Simulation summary

r2SCAN+rVV10 predicts that orthorhombic Ba<sub>2</sub>MnAs<sub>2</sub> (space group #72) (absolute temperature 600 K) has a heat-carrier mean free path (median) of 12 nm, a median group velocity v<sub>g</sub> of the heat carriers of 1.8 km/s and a median τ of heat-carrying phonons of 5.3 ps.
r2SCAN+rVV10 gives trigonal Mg<sub>2</sub>Al<sub>2</sub>Te<sub>2</sub>Se<sub>3</sub> (space group #164) (absolute temperature 600 K) a heat-carrier mean free path (median) of 12 nm, a median group velocity v<sub>g</sub> of the heat carriers of 2.0 km/s and a median τ of heat-carrying phonons of 5.4 ps.